DFT results

Formula  Space group  System  Theory  Result
Ti5CoSb2  I4/mcm  +3% biaxial strain in the (100) plane  PET-OMAD-S (machine-learned potential)  strain energy per atom 18.73 meV atom⁻¹; average in-plane stress (tensile positive) 5.718 GPa
AlGa2As3  #44  uniaxial ε_[010] = +1.6%, ε_⊥ = 0  GFN1-xTB (tight binding)  strain energy per atom 1.789 meV atom⁻¹; applied uniaxial stress (σ > 0 for tension) 1.458 GPa